DFT results

According to r²SCAN, Al-substituting W at the [001] symmetric tilt Σ5 (310) grain boundary in CsCl-type RhAl (substituting on the most compressed Al site, one solute atom per 0.84 nm²) (remark: not checked against measurements) has a solute segregation energy, referenced to a substitutional site in bulk RhAl (negative values favour segregation) of -1.01 eV.